{"compound": "transition state of the first step in aqueous-phase Hf-O cleavage of the HfO2 model compound Hf(OH)F2-OHf(OH)3 by F⁻", "system": "3 further explicit waters, etchant at 1 mol/L, a path on which the metal first binds the new group; at this point: Hf-F forms", "method": "B3LYP-D4/C-PCM", "Hf-O bond distance (bond to the leaving group) [Å]": 2.143, "modulus of the imaginary frequency ωi [cm⁻¹]": 88, "forming Hf–F bond distance [Å]": 3.372, "angle between the incoming and leaving groups at the reaction center [deg]": 90}
{"compound": "gas-phase reaction HfCp2Cl2 + HOSiH2OSiH2OH → Hf(OSiH2OSiH2OH)CpCl2 + CpH", "system": "second reactant: a molecular model of a pair of neighbouring silanols; surface modeled: silica", "method": "ωB97X-D3(BJ)", "remark": "the new group bends back onto the metal, which a surface may not allow", "new Hf–O bond length in the first product [Å]": 1.97, "first-product Mayer bond order for the newly created Hf–O bond": 0.94, "new H–O bond length in the first product [Å]": 0.97, "first-product Mayer bond order for the newly created H–O bond": 0.88, "Hf Hirshfeld charge (first product) [e]": 0.62}
{"compound": "gas-phase reaction HfCpCl3 + HOSiH2OSiH2OH → Hf(OSiH2OSiH2OH)CpCl2 + HCl", "system": "second reactant: a molecular model of a pair of neighbouring silanols; surface modeled: silica", "method": "ωB97X-D3(BJ)", "remark": "the new group bends back onto the metal, which a surface may not allow", "new Hf–O bond length in the first product [Å]": 1.97, "first-product Mayer bond order for the newly created Hf–O bond": 0.94, "Hf Hirshfeld charge (first product) [e]": 0.62}
{"compound": "first transition state of Hf-O bond breaking in the aqueous etching of HfO2 by H3PO4 (modeled with the Hf(OH)3-OHf(OH)3 cluster)", "system": "no further explicit waters, etchant at 1 mol/L, a path on which the metal first binds the new group; at this point: Hf-O forms", "method": "B3LYP-D4/C-PCM", "Hf-O bond distance (bond to the leaving group) [Å]": 1.980, "modulus of the imaginary frequency ωi [cm⁻¹]": 58, "forming Hf–O bond distance [Å]": 3.114, "angle between the incoming and leaving groups at the reaction center [deg]": 80}
{"compound": "the gas-phase reaction Hf(CH3)2Cp2 + Si(OH)(NH2)3 → Hf(OSi(NH2)3)(CH3)2Cp + CpH", "system": "second reactant: a molecular model of a silanol on nitride; surface modeled: silicon nitride", "method": "ωB97X-D3(BJ)", "remark": "the new group bends back onto the metal, which a surface may not allow", "new Hf–O bond length in the first product [Å]": 2.03, "first-product Mayer bond order for the newly created Hf–O bond": 0.87, "Hf Hirshfeld charge (first product) [e]": 0.62}